crystal & space group & case & functional & remark & result \\
\hline
Cd1 S2 Se2 Zn3 & Pm & - & HISS & - & computed energy band gap 2.94 eV \\
Ag3 Al1 Sn2 Sr6 & C2 & - & PBEsol & - & shortest Ag–neighbor distance in the first coordination shell 2.710 angstrom; d$_{max}$ from Ag to its first coordination shell 2.934 angstrom \\
B1 C4 Cu1 N4 & P-43m & - & evGW@r2SCAN & - & computed energy band gap 6.31 eV \\
Al1 Cl2 I1 & C2/m & - & MACE-MPA-0+D3(BJ) (machine-learned potential) & without LO-TO splitting & highest Γ-point phonon frequency 534 cm^-1 \\
Au1 Pd4 Sn1 & C2 & - & MS-B86bl & - & average DOS within approximately ±0.4 eV of the Fermi level 0.544 states/eV per atom \\
Co4 Ga3 Ge1 & P4/mmm & +0.5% axial strain in the [110] direction & HSE12s & - & volume per atom 14.8 Å³/atom \\
Ni1 Pt2 Zn1 & P4/mmm & - & WC & - & total magnetic moment per atom 0.00 μB/atom \\
AlNbO4 & F-43m & - & B1WC & - & computed min. direct gap 6.717 eV \\
B1 Ca1 Co2 P1 & I4mm & - & PET-OMat-S (machine-learned potential) & - & volume per atom 13.6 Å³/atom \\
Mo1 Si6 Ta2 & C222 & - & PET-OMAD-S (machine-learned potential) & - & G$_{VRH}$ 125.4 GPa; isotropic Young's modulus in the Voigt–Reuss–Hill (VRH) scheme 306.6 GPa; Poisson's ratio (Voigt–Reuss–Hill average) 0.223; polycrystalline longitudinal elastic wave velocity v$_l$ 6.515 km/s; speed of sound (shear waves, polycrystal) 3.892 km/s; elastic Debye temperature θ$_D$ 532.6 K \\
Ba5Se4Te & I4/m & - & r2SCAN+rVV10 & - & harmonic mean of the directional hole effective masses 0.504 m0 \\
Ag2SI4 & I4/m & - & WC & doubtful: it includes the strain energy of another functional's geometry & formation energy per atom -0.17 eV per atom \\
As2 Ca1 Mg1 Rb2 & P-4m2 & - & SOGGA & - & formation energy per atom -0.70 eV per atom \\
Co1 O2 Pt1 & R-3m & - & r2SCAN & - & volume per atom 10.3 Å³/atom \\
CaMg2NP & P4/mmm & - & MS2 & - & harmonic mean of the directional hole effective masses 0.136 m0 \\
Ba1 Bi2 Na2 Sr1 & P-4m2 & - & r2SCAN & - & formation energy per atom -0.87 eV per atom \\